{"formula": "MoSe₂(0001) (P6₃/mmc) with an OsP₂(010) (Pnnm) overlayer", "xc": "r2SCAN+rVV10", "work of separation (WoS) [J m-2]": 0.418, "minimum interfacial distance [Å]": 3.22, "interface dipole [eV]": 0.124}